Calculated properties

[optB88-vdW] WMo₂ReS₈ (P3m1), (0001) biaxial strain, ε_∥ = +2%, ε_⊥ = 0 (remark: doubtful): spin polarisation of the electronic states near the Fermi level = 16.29 %
[LAK] Ca₂TiSiO₆ (P4/mmm), uniaxial strain ε = -0.5% along [110]: strain energy = 0.297 meV atom⁻¹, uniaxial stress (tension positive) = -1.685 GPa
[DFT (PBEsol)] ordered PtNiGe₀.₅Si₁.₅ (Pm): a = 5.351 Å, lattice constant b = 3.505 Å, cell length c = 5.849 Å, density = 10.06 g/cm3, average nearest-neighbor distance ⟨d_NN⟩ = 2.332 Å, lattice angle β of the conventional cell = 90.28 degrees
[DFT (PBEsol)] SnYSbS₄ (I-4m2), cell parameters taken from SnBiSbS₄: average nearest-neighbor distance ⟨d_NN⟩ = 2.701 Å, average distance from the Y site to its 6 nearest neighbors = 2.750 Å